Computed values

crystal; system; functional; remark; net Mo deposition per ALD cycle at 100 °C [atoms/nm²]; net Mo deposition per ALD cycle at 200 °C [atoms/nm²]; net Mo deposition per ALD cycle at 300 °C [atoms/nm²]; net Mo deposition per ALD cycle at 400 °C [atoms/nm²]
thermal atomic layer deposition of Mo on Mo(110) from Mo(CH2CHCH2)4 and (CH3)2NNH2, with Mo(CH2CHCH2)4 dosed first; doses: 10 Pa for 2 s then 100 Pa for 10 s, with 5 s purges; a mean-field microkinetic model on rev-vdW-DF2 (worse than guessing on published processes); "this model missed its lab check; the precursor already loosens a ligand as it lands; the model has no sink for the precursor's carbon, so any that stays limits growth; saturation is unsure, as dense layers rebuild the surface; no growth of Mo, with solid C favoured; that may be false, as this functional puts deposition too far uphill"; 0.00; 0.00; 0.00; 0.00